PbFI/PbI2 bilayer was studied in r2SCAN+rVV10 with HSE06 band edges (remark: this method failed a lab check: barrier for holes), where its valence band step from the top layer to the bottom layer equals 0.104 eV.